Calculated properties

When an oxygen-site vacancy complexed with a substitutional hafnium impurity at the silicon site in low quartz (silica) (charge -1, spin 1/2, about C1 symmetry, nucleus: O with 2 Si at 1.59 to 1.68 Å, 3.82 Å from the atom with the most spin) is calculated with r2SCAN on HSE06 geometries (remark: a lower, rearranged state exists), the quadrupolar coupling constant χ of oxygen-17 is -4.67 MHz and the local spin population from Voronoi analysis is 0.025 electrons.

We ran r2SCAN on HSE06 geometries on carbon in an interstitial position in baddeleyite-type hafnium oxide (charge +3, spin 1/2, about C1 symmetry, nucleus: O with 1 C at 1.35 Å and 3 Hf at 2.23 to 2.41 Å, 1.35 Å from the atom with the most spin) (remark: this charge is never the stable one) and found that its quadrupolar coupling constant χ of oxygen-17 is -7.78 MHz and its local spin population from Voronoi analysis is 0.087 electrons.

We ran r2SCAN on HSE06 geometries on Ga on Al's site in alpha-Al2O3 (R-3c) (charge +1, spin 1/2, about C1 symmetry, nucleus: O with 3 Al at 1.85 to 2.03 Å, with the most spin) and found that its quadrupolar coupling constant χ of oxygen-17 is -8.36 MHz and its local spin population from Voronoi analysis is 0.501 electrons.